r2SCAN+rVV10 predicts that titanium dioxide (110) [P42/mnm] on a scandium vanadate (101) substrate, coincidence cell 3 has an interface separation energy of 0.745 J/m2, a smallest cross-interface atomic separation of 1.91 Å and an interfacial dipole energy of 0.745 eV. r2SCAN+rVV10 gives titanium diboride (0001) on a zirconium monogermanide (001) substrate an interface separation energy of 3.76 J/m2, a smallest cross-interface atomic separation of 2.52 Å and a contact potential across the interface of 1.01 eV. r2SCAN+rVV10 with HSE06 band edges gives potassium lanthanum sulfide (0001) deposited on silicon(111), coincidence cell 2 a valence band offset ΔEv (positive if lower in Si) of -0.0907 eV and a conduction band offset ΔEc (positive if lower in Si) of 2.24 eV. r2SCAN+rVV10 predicts that cubic germanium telluride (111) on a hexagonal zinc sulfide (10-10) [4H polytype] substrate has an interface separation energy of 0.441 J/m2, a smallest cross-interface atomic separation of 2.42 Å and an interfacial dipole energy of -0.662 eV. r2SCAN+rVV10 predicts that R-3m NaInSe2(10-11) on I4/mmm Sm2O2Te(101) has an interface separation energy of 0.867 J/m2, a smallest cross-interface atomic separation of 2.25 Å and an interfacial dipole energy of 0.621 eV. r2SCAN+rVV10 with HSE06 band edges gives a film of palladium(100) on indium vanadate (011) (remark: this method failed a lab check: a barrier's change between two metals on one substrate) an electron injection barrier of 1.34 eV and a hole injection barrier of 3.30 eV. r2SCAN+rVV10 gives A15 tungsten(100) on a Ca2ZnN2(001) substrate a smallest cross-interface atomic separation of 1.92 Å and an interfacial dipole energy of 3.70 eV. r2SCAN+rVV10 gives I41/a SrZnF4(001) on P41212 MgAs4(101) an interface separation energy of 0.769 J/m2, a smallest cross-interface atomic separation of 1.89 Å and an interfacial dipole energy of -0.234 eV. r2SCAN+rVV10 gives SmRh(100) on a zinc pyrovanadate (111) substrate (remark: this method failed a lab check: work of separation) an interface separation energy of 3.19 J/m2. r2SCAN+rVV10 gives monolayer MoTe2 on Ti(0001) a work of separation without relaxation of 1.69 J/m2, an equilibrium interlayer distance deq of 2.53 Å, a work function Φ of the contact of 4.60 eV and a sheet-induced vacuum level shift of -0.323 eV. r2SCAN+rVV10 with HSE06 band edges predicts that a film of aluminum(100) on nickel oxide (100) (remark: this method failed a lab check: a barrier's change between two metals on one substrate) has an electron injection barrier of 1.96 eV and a hole injection barrier of 2.67 eV. r2SCAN+rVV10 predicts that barium zirconate (110) on a Ga7Te10(01-12) substrate has an interface separation energy of 0.715 J/m2, a smallest cross-interface atomic separation of 1.87 Å and an interfacial dipole energy of -1.49 eV. r2SCAN+rVV10 predicts that P63/mmc Ru2B3(10-12) on P63/mmc Al5C3N(0001) has a smallest cross-interface atomic separation of 1.50 Å and an interfacial dipole energy of 1.74 eV. r2SCAN+rVV10 with HSE06 band edges gives a film of silver(111) on barium aluminate (0001) (remark: this method failed a lab check: a barrier's change between two metals on one substrate) an electron injection barrier of 2.35 eV and a hole injection barrier of 3.29 eV. HSE06+SOC predicts that a germanium/Si0.34375Ge0.65625 heterostructure on Si0.25Ge0.75(001) has a conduction band offset ΔEc (positive if lower in Ge) of -0.132 eV, a valence band offset ΔEv (positive if lower in Si0.34375Ge0.65625) of 0.314 eV, a computed band gap Eg of Ge of 0.704 eV and a computed band gap Eg of Si0.34375Ge0.65625 of 0.886 eV. r2SCAN+rVV10 with HSE06 band edges predicts that a film of tin(101) on boron arsenide (111)B (remark: this method failed a lab check: a barrier's change between two metals on one substrate) has an electron injection barrier of 1.46 eV and a hole injection barrier of 0.295 eV. r2SCAN+rVV10 gives Pbcn AlTaO4(010) on F-43m InSb(110) an interface separation energy of 0.372 J/m2, a smallest cross-interface atomic separation of 2.40 Å and an interfacial dipole energy of 0.435 eV. r2SCAN gives half-Heusler ScPtSb an ion-clamped dielectric constant (r²SCAN) of 15.99. r2SCAN+rVV10 gives platinum(111) on a TiPtGe(110) substrate, coincidence cell 2 (remark: this method failed a lab check: work of separation) an interface separation energy of 4.46 J/m2. r2SCAN+rVV10 gives Fm-3m Ir(111) on P-3m1 BaMg2Sb2(10-11), fit 2 a smallest cross-interface atomic separation of 2.68 Å and an interfacial dipole energy of 2.58 eV. r2SCAN gives LuCoSn [Pnma] a max. atomic moment of 1.50 Bohr magnetons, a magnetization of 0.00 T, an absolute DOS spin polarization at EF of 0.00 % and an energy of the lowest non-ferromagnetic order relative to the ferromagnetic state of -62 meV per magnetic atom. r2SCAN+rVV10 predicts that hafnium germanate (112) on an yttrium phosphate (100) substrate has an interface separation energy of 1.89 J/m2, a smallest cross-interface atomic separation of 1.88 Å and an interfacial dipole energy of 0.249 eV. r2SCAN+rVV10 predicts that the interface between gallium(010) and hafnium oxide (−111) (baddeleyite structure) (remark: this method failed a lab check: a work of adhesion's change between two substrates) has a work of interfacial separation per unit area of 0.960 J/m2 and a work of adhesion (capped at twice the metal surface energy) of 0.964 J/m2. r2SCAN+rVV10 gives lanthanum chromite (001) on a silicon(110) substrate an interface separation energy of 2.09 J/m2, a smallest cross-interface atomic separation of 1.72 Å and an interfacial dipole energy of -1.38 eV.